Simulation summary

Crystal	System	Functional	Remark	Result
gas-phase dissociative ionization e⁻ + Mo(EtCp)(CO)2 → Mo(CO)2⁺ + EtCp + 2 e⁻	-	PBE0-D3(BJ)//ωB97X-D3(BJ)	not checked against measurements	thermochemical threshold at 0 K 11.39 eV
Si substituting for Co at the coincidence interface of B20 CoSi(001) with bcc Ta(110)	one antisite atom per 1.15 nm², matched at 6:15 surface cells, rotated by 1°, Ta strained by 2.7% and -3.2%	PBEsol	the same calculation in r2SCAN missed its lab check; an idealized interface, with no sites tried inside the Ta; the interface was relaxed in a higher electronic state; the conductor would break within itself first	ΔW_sep per antisite (Rice–Wang, antisite on the Ta fracture surface, negative if embrittling) 0.09 eV